| compound | theory | result |
|---|---|---|
| Bi$_2$In$_4$S$_9$ (001)/LiBr (100) heterostructure | r²SCAN+rVV10 with HSE06 band edges | valence offset (film less substrate) 0.811 eV; conduction offset (film less substrate) -3.02 eV |
| Ti$_3$AlN (110)/NdGa$_2$ (10$\bar{1}$1) stack, coincidence cell 2 | r²SCAN+rVV10 | work of separation 2.88 J/m²; shortest distance across 2.66 Å; contact potential -0.467 eV |